polar orthorhombic (Pca21) HfO2, (101) film at +2% biaxial strain by LDA (remark: not checked against measurements) → mean strain-clamped static permittivity, electronic plus ionic 23.1, low-frequency dielectric constant along the growth direction at constant strain 20.3, ε_∞ (mean) 5.15, static dielectric constant for E ∥ a (long axis), clamped cell 19.9, constant-strain static dielectric constant, b-axis component 26.7, clamped static relative permittivity along the polar axis c 22.6
ZrO2:Ba (Pca2₁, 3.12% cation-site substitution, 1.56% of O sites vacant for charge balance), (111) layer biaxially strained by +2%, one Zr31BaO63 quasirandom cell, no configurational averaging by LDA (remark: not checked against measurements) → mean strain-clamped static permittivity, electronic plus ionic 27.2, low-frequency dielectric constant along the growth direction at constant strain 26.0, ε_∞ (mean) 5.45, static dielectric constant for E ∥ a (long axis), clamped cell 23.1, constant-strain static dielectric constant, b-axis component 28.8, clamped static relative permittivity along the polar axis c 29.7
anatase cell of 8 TiO2 units in which aluminum replaces 2 of the titanium atoms and 1 oxygen atom is missing, one quasi-random arrangement, no external stress, P-1 space group, axes of the anatase parent cell with a ≤ b, single-domain fixed-cell response at 0 K by r²SCAN+rVV10 with PBEsol's Born charges and ε∞ (remark: this method missed its lab check; the anatase cell is partly reconstructed) → average static permittivity ⟨ε_s⟩ 18.4, zero-frequency relative permittivity along a 15.7, static dielectric constant along b 21.1, static permittivity parallel to the c axis 18.2
La,Nb-codoped polar orthorhombic HfO2 (Pca2₁) with 6.25% La and 6.25% Nb on the cation sites, (001) layer biaxially strained by 0%, one Hf28La2Nb2O64 quasirandom cell, no configurational averaging by r²SCAN (remark: not checked against measurements) → mean strain-clamped static permittivity, electronic plus ionic 24.4, low-frequency dielectric constant along the growth direction at constant strain 25.1, ε_∞ (mean) 4.81, static dielectric constant for E ∥ a (long axis), clamped cell 21.1, constant-strain static dielectric constant, b-axis component 27.0, clamped static relative permittivity along the polar axis c 25.1
tetragonal (P42/nmc) HfO2 with Al on 12.5% of the cation sites and compensating vacancies on 3.12% of the O sites, with the dopants filling adjacent cation planes in turn, normal to the polar phase's a axis, relaxed lattice, Hf28Al4O62 simulation cell by LDA (remark: the same calculation in r2SCAN+rVV10 missed its lab check; the tetragonal cell is distorted, and is tetragonal only on average; the cell is held, and may deform if free) → mean strain-clamped static permittivity, electronic plus ionic 31.6, lowest eigenvalue of the clamped static dielectric tensor 23.6, intermediate principal low-frequency dielectric constant at constant strain, ionic plus electronic 33.9, largest principal static dielectric constant at fixed strain 37.4
Hf0.5Zr0.5O2:Sc (Pca2₁, 6.25% cation-site substitution, 1.56% of O sites vacant for charge balance), (001) layer biaxially strained by +2%, one Hf15Zr15Sc2O63 quasirandom cell, no configurational averaging by r²SCAN+rVV10 (remark: not checked against measurements) → mean strain-clamped static permittivity, electronic plus ionic 24.8, low-frequency dielectric constant along the growth direction at constant strain 25.9, ε_∞ (mean) 4.84, static dielectric constant for E ∥ a (long axis), clamped cell 21.1, constant-strain static dielectric constant, b-axis component 27.5, clamped static relative permittivity along the polar axis c 25.9
HfO2 doped with 12.5% V (cation-site basis) in the polar orthorhombic Pca2_1 phase, with 3.12% cation vacancies (cation-site basis) as charge compensation, cell and ions relaxed to zero stress, single Hf27V4O64 SQS cell by r²SCAN → mean strain-clamped static permittivity, electronic plus ionic 26.8, static dielectric constant for E ∥ a (long axis), clamped cell 22.7, constant-strain static dielectric constant, b-axis component 27.7, clamped static relative permittivity along the polar axis c 29.8
P21/c ZrO2 co-doped with 6.25% Al on the cation sublattice and 3.12% F on the anion sublattice, cell and ions relaxed to zero stress, single Zr30Al2O62F2 SQS cell by LDA → mean strain-clamped static permittivity, electronic plus ionic 19.1, lowest eigenvalue of the clamped static dielectric tensor 15.7, intermediate principal low-frequency dielectric constant at constant strain, ionic plus electronic 20.1, largest principal static dielectric constant at fixed strain 21.5
polar orthorhombic (Pca21) Hf0.5Zr0.5O2 with N on 6.25% of the anion sites and compensating vacancies on 3.12% of the O sites, stress-free, one quasi-random Hf16Zr16O58N4 cell by r²SCAN+rVV10 → mean strain-clamped static permittivity, electronic plus ionic 28.0, static dielectric constant for E ∥ a (long axis), clamped cell 21.3, constant-strain static dielectric constant, b-axis component 27.1, clamped static relative permittivity along the polar axis c 35.6
nitrogen-doped polar orthorhombic ZrO2 (space group Pca2_1), N on 3.12% of anion sites, compensating V_O on 1.56% of O sites, (001) film, ε_biaxial = -2%, Zr32O61N2 per cell by GGA-PBEsol (remark: not checked against measurements) → mean strain-clamped static permittivity, electronic plus ionic 24.7, low-frequency dielectric constant along the growth direction at constant strain 27.5, ε_∞ (mean) 5.62, static dielectric constant for E ∥ a (long axis), clamped cell 21.3, constant-strain static dielectric constant, b-axis component 25.3, clamped static relative permittivity along the polar axis c 27.5
perovskite (SrTiO3)_4 cell with 1 O missing and Zn occupying 1 of the Ti positions, minimum-energy arrangement among those tried, cell and ions relaxed to zero stress, Cm, pseudocubic directions a ≤ b ≤ c, single-domain state, fixed cell, 0 K by LDA (remark: the same calculation in r2SCAN+rVV10 missed its lab check; the cell is polar, so this may be a frozen ferroelectric's response; omits the quantum motion that keeps real SrTiO3 non-polar) → average static permittivity ⟨ε_s⟩ 72.3, zero-frequency relative permittivity along a 46.5, static dielectric constant along b 83.8, static permittivity parallel to the c axis 86.7
rutile TiO2 with 1 Pb for Ti and 2 F for O in 8 formula units, lowest arrangement found, stress-free, space group Imm2, the ideal rutile cell's axes a ≤ b, single domain at 0 K and fixed strain by GGA-PBEsol (remark: the same calculation in r2SCAN+rVV10 missed its lab check; undoped rutile TiO2 comes out much too soft) → average static permittivity ⟨ε_s⟩ 36.4, zero-frequency relative permittivity along a 36.5, static dielectric constant along b 36.5, static permittivity parallel to the c axis 36.3
Be-substituted rocksalt MgO (1 Be_Mg per 16-f.u. cell), (001) film at -2% biaxial strain, space group Cm, pseudocubic axes a ≤ b, single domain at 0 K and fixed strain by GGA-PBEsol (remark: the same calculation in r2SCAN+rVV10 missed its lab check; r2SCAN+rVV10 misses the rise in permittivity seen in real (Be,Mg)O films) → average static permittivity ⟨ε_s⟩ 10.8, static out-of-plane permittivity 12.8, zero-frequency relative permittivity along a 9.83, static dielectric constant along b 9.83, static permittivity parallel to the c axis 12.8
Hf0.5Zr0.5O2 with the monoclinic P21/c structure and 3.12% cationic substitution by Ce, cell and ions relaxed to zero stress, single Zr16Hf15CeO64 SQS cell by LDA → mean strain-clamped static permittivity, electronic plus ionic 18.9, lowest eigenvalue of the clamped static dielectric tensor 15.6, intermediate principal low-frequency dielectric constant at constant strain, ionic plus electronic 19.6, largest principal static dielectric constant at fixed strain 21.6
rutile TiO2 with 2 Al_Ti and 1 V_O per 8-f.u. cell, lowest arrangement found, (110) film strained 50% of the way to the lattice of RuO2, space group Cm, the ideal rutile cell's axes a ≤ b, single domain at 0 K and fixed strain by r²SCAN+rVV10 with PBEsol's Born charges and ε∞ (remark: this method missed its lab check; undoped rutile TiO2 comes out much too soft) → average static permittivity ⟨ε_s⟩ 50.9, static out-of-plane permittivity 31.6, zero-frequency relative permittivity along a 31.1, static dielectric constant along b 31.1, static permittivity parallel to the c axis 90.5
polar o-phase (Pca21) Hf0.5Zr0.5O2 containing uncompensated O vacancies at a site concentration of 1.56%, (111) layer biaxially strained by -2%, one Hf16Zr16O63 quasirandom cell, no configurational averaging by LDA (remark: not checked against measurements) → mean strain-clamped static permittivity, electronic plus ionic 21.8, low-frequency dielectric constant along the growth direction at constant strain 23.1, ε_∞ (mean) 5.58, static dielectric constant for E ∥ a (long axis), clamped cell 19.3, constant-strain static dielectric constant, b-axis component 23.5, clamped static relative permittivity along the polar axis c 22.7
Al/Ta co-substituted Hf0.5Zr0.5O2 (monoclinic, P21/c) with cation fractions of 6.25% and 6.25%, respectively, Hf14Zr14Al2Ta2O64 SQS supercell, one configuration, matched to the polar phase's (001) plane at -2% biaxial strain, own lowest-energy orientation by r²SCAN+rVV10 (remark: not checked against measurements) → mean strain-clamped static permittivity, electronic plus ionic 18.3, static κ normal to the film at fixed strain, long axis out-of-plane, 2-fold axis in-plane 15.6, ε_∞ (mean) 4.76, lowest eigenvalue of the clamped static dielectric tensor 15.3, intermediate principal low-frequency dielectric constant at constant strain, ionic plus electronic 19.6, largest principal static dielectric constant at fixed strain 20.0
polar orthorhombic (Pca21) Hf0.5Zr0.5O2 with Y on 6.25% of the cation sites and compensating vacancies on 1.56% of the O sites, (111) film at 0% biaxial strain, one quasi-random Hf15Zr15Y2O63 cell by GGA-PBEsol (remark: not checked against measurements) → mean strain-clamped static permittivity, electronic plus ionic 24.2, low-frequency dielectric constant along the growth direction at constant strain 23.9, ε_∞ (mean) 5.24, static dielectric constant for E ∥ a (long axis), clamped cell 21.1, constant-strain static dielectric constant, b-axis component 26.0, clamped static relative permittivity along the polar axis c 25.6
scandium-doped ZrO2, monoclinic P21/c polymorph, 18.8% cation-site substitution, 4.69% of O sites vacant as compensation, cell and ions relaxed to zero stress, single Zr26Sc6O61 SQS cell by HSE → mean strain-clamped static permittivity, electronic plus ionic 18.1, lowest eigenvalue of the clamped static dielectric tensor 15.8, intermediate principal low-frequency dielectric constant at constant strain, ionic plus electronic 18.5, largest principal static dielectric constant at fixed strain 20.0
monoclinic (P21/c) Hf0.5Zr0.5O2 with La on 6.25% of the cation sites, Si on 3.12% of the cation sites and compensating vacancies on 1.56% of the O sites, stress-free, one quasi-random Zr15Hf14La2SiO63 cell by HSE → mean strain-clamped static permittivity, electronic plus ionic 19.0, lowest eigenvalue of the clamped static dielectric tensor 16.1, intermediate principal low-frequency dielectric constant at constant strain, ionic plus electronic 19.5, largest principal static dielectric constant at fixed strain 21.5
Hf0.5Zr0.5O2:Mg (Pca2₁, 3.12% cation-site substitution, 1.56% of O sites vacant for charge balance), (111) layer biaxially strained by +3%, one Zr16Hf15MgO63 quasirandom cell, no configurational averaging by r²SCAN (remark: not checked against measurements) → mean strain-clamped static permittivity, electronic plus ionic 29.5, low-frequency dielectric constant along the growth direction at constant strain 26.8, ε_∞ (mean) 4.77, static dielectric constant for E ∥ a (long axis), clamped cell 21.5, constant-strain static dielectric constant, b-axis component 32.3, clamped static relative permittivity along the polar axis c 34.8
lanthanum-doped ZrO2, monoclinic P21/c polymorph, 6.25% cation-site substitution, 1.56% of O sites vacant as compensation, Zr30La2O63 SQS supercell, one configuration, matched to the polar phase's (111) plane at -3% biaxial strain, own lowest-energy orientation by LDA (remark: not checked against measurements) → mean strain-clamped static permittivity, electronic plus ionic 20.7, clamped static ε_⊥, with the long axis at approx. 55° and the twofold axis at approx. 55° to the film normal and the normal within its acute angle 22.3, ε_∞ (mean) 5.36, lowest eigenvalue of the clamped static dielectric tensor 16.7, intermediate principal low-frequency dielectric constant at constant strain, ionic plus electronic 21.3, largest principal static dielectric constant at fixed strain 24.1
t-phase Hf0.5Zr0.5O2 (space group P42/nmc) with 6.25 cation% Sn, Hf15Zr15Sn2O64 SQS supercell, one configuration, matched to the polar phase's (111) plane at 0% biaxial strain, own lowest-energy orientation by GGA-PBEsol (remark: the same calculation in r2SCAN+rVV10 missed its lab check) → mean strain-clamped static permittivity, electronic plus ionic 71.4, clamped out-of-plane static dielectric constant, with the fourfold axis tilted about 55° from the normal 79.9, lowest eigenvalue of the clamped static dielectric tensor 19.4, intermediate principal low-frequency dielectric constant at constant strain, ionic plus electronic 81.9, largest principal static dielectric constant at fixed strain 113.0
Sc/W co-substituted rutile TiO2 (2 Sc and 1 W per 8 f.u., each replacing one Ti), Imm2 symmetry, lowest in energy of the configurations tested, zero-stress cell, axes as in ideal rutile (a ≤ b), single domain at constant strain and 0 K by r²SCAN+rVV10 with PBEsol's Born charges and ε∞ (remark: this method missed its lab check; the cell is polar, so this may be a frozen ferroelectric's response; undoped rutile TiO2 comes out much too soft) → average static permittivity ⟨ε_s⟩ 80.1, zero-frequency relative permittivity along a 63.7, static dielectric constant along b 63.7, static permittivity parallel to the c axis 113
tetragonal (P42/nmc) HfO2 co-doped with Al on 12.5% and Ti on 6.25% of the cation sites, with compensating vacancies on 3.12% of the O sites, cell and ions relaxed to zero stress, single Hf26Al4Ti2O62 SQS cell by r²SCAN (remark: the same calculation in r2SCAN+rVV10 missed its lab check; the tetragonal cell is distorted, and is tetragonal only on average) → mean strain-clamped static permittivity, electronic plus ionic 27.1, lowest eigenvalue of the clamped static dielectric tensor 19.3, intermediate principal low-frequency dielectric constant at constant strain, ionic plus electronic 28.8, largest principal static dielectric constant at fixed strain 33.1
HfO2 with the monoclinic P21/c structure and 6.25% cationic substitution by Si, Hf30Si2O64 SQS supercell, one configuration, matched to the polar phase's (111) plane at 0% biaxial strain, own lowest-energy orientation by LDA (remark: not checked against measurements; the monoclinic phase is strongly distorted) → mean strain-clamped static permittivity, electronic plus ionic 23.2, clamped static ε_⊥, with the long axis at approx. 55° and the twofold axis at approx. 55° to the film normal and the normal within its acute angle 19.9, ε_∞ (mean) 4.89, lowest eigenvalue of the clamped static dielectric tensor 15.7, intermediate principal low-frequency dielectric constant at constant strain, ionic plus electronic 22.3, largest principal static dielectric constant at fixed strain 31.4
anatase-type TiO2 doped with 1 Ti-site Y and 1 O-site Cl per 16 formula units, lowest arrangement found, stress-free, space group Pm, the ideal anatase cell's axes a ≤ b, single domain at 0 K and fixed strain by GGA-PBEsol (remark: the same calculation in r2SCAN+rVV10 missed its lab check; the cell is polar, so this may be a frozen ferroelectric's response) → average static permittivity ⟨ε_s⟩ 56.0, zero-frequency relative permittivity along a 47.3, static dielectric constant along b 91.8, static permittivity parallel to the c axis 28.9
tetragonal ZrO2:Y,V (P42/nmc, 9.38% Y and 9.38% V relative to all cations), cell and ions relaxed to zero stress, single Zr26Y3V3O64 SQS cell by LDA (remark: the same calculation in r2SCAN+rVV10 missed its lab check) → mean strain-clamped static permittivity, electronic plus ionic 35.0, lowest eigenvalue of the clamped static dielectric tensor 25.6, intermediate principal low-frequency dielectric constant at constant strain, ionic plus electronic 35.6, largest principal static dielectric constant at fixed strain 43.8
a (110) superlattice of perovskite SrTiO3 and BaTiO3, 3 and 1 cation planes in turn, stress-free, space group Pm, pseudocubic axes a ≤ b, single domain at 0 K and fixed strain by LDA (remark: the same calculation in r2SCAN+rVV10 missed its lab check; a very soft mode makes the permittivity uncertain normal to the layers; functionals disagree over twofold along one direction; functionals disagree on how polar it is; the cell is polar, so this may be a frozen ferroelectric's response; omits the quantum motion that keeps real SrTiO3 non-polar) → average static permittivity ⟨ε_s⟩ 1140, zero-frequency relative permittivity along the layer normal 1840, zero-frequency relative permittivity along a 1260, static dielectric constant along b 1260, static permittivity parallel to the c axis 900
TiO2/GeO2 superlattice (rutile phase, (001) stacking), 2 then 1 cation planes per repeat, cell relaxed to zero stress and then held fixed, P21/c symmetry, axes referred to ideal rutile with a ≤ b, one domain, 0 K by LDA (remark: the same calculation in r2SCAN+rVV10 missed its lab check; its symmetry isn't settled; undoped rutile TiO2 comes out much too soft) → average static permittivity ⟨ε_s⟩ 62.7, zero-frequency relative permittivity along the layer normal 54.9, zero-frequency relative permittivity along a 66.2, static dielectric constant along b 67.0, static permittivity parallel to the c axis 54.9
perovskite SrTiO3, (110) film at +2% biaxial strain, space group Cc, pseudocubic axes a ≤ b, single domain at 0 K and fixed strain by LDA (remark: the same calculation in r2SCAN+rVV10 missed its lab check; a very soft mode makes the permittivity uncertain normal to the film; the cell is polar, so this may be a frozen ferroelectric's response; its symmetry isn't settled; omits the quantum motion that keeps real SrTiO3 non-polar) → average static permittivity ⟨ε_s⟩ 200, lower bound on the static permittivity normal to the film 170, zero-frequency relative permittivity along a 242, static dielectric constant along b 242, static permittivity parallel to the c axis 116
ZrO2 with the monoclinic P21/c structure and 12.5% cationic substitution by Ti, Zr28Ti4O64 SQS supercell, one configuration, matched to the polar phase's (001) plane at +2% biaxial strain, own lowest-energy orientation by r²SCAN+rVV10 (remark: not checked against measurements) → mean strain-clamped static permittivity, electronic plus ionic 22.1, strain-clamped static permittivity along the film normal, with both the long axis and the twofold axis in the plane of the film 25.8, ε_∞ (mean) 5.07, lowest eigenvalue of the clamped static dielectric tensor 17.4, intermediate principal low-frequency dielectric constant at constant strain, ionic plus electronic 22.8, largest principal static dielectric constant at fixed strain 26.0